According to LAK with a full core hole on r2SCAN geometries, an O atom (neighbours Ga at 1.89 Å (which has 4 O), Ga at 1.91 Å (5 O), Zn at 2.04 Å (4 O), In at 2.42 Å (5 O)) in amorphous InGaZnO4 of low density (5.24 g/cm³) (defect-free, quenched sample 2, 1 eV broadening, energy scale calibrated to ZnO's measured peak) (remark: such values missed their lab check; a learned potential made the glass) has an O K-edge XANES onset energy at σ = 0.25 Mb of 532.75 eV, a centroid energy of the O K-edge absorption spectrum between 528 and 548 eV of 538.40 eV, a position of the 1st of 2 absorption peaks at the O K edge of 534.6 eV and an O K-edge XAS peak position (peak 2 of 2) of 541.8 eV.